V2Hf [P63/mmc] | r²SCAN | states at Fermi level with spin-orbit coupling 1.43 per eV per atom | cohesive energy with spin-orbit coupling 5.08 eV/atom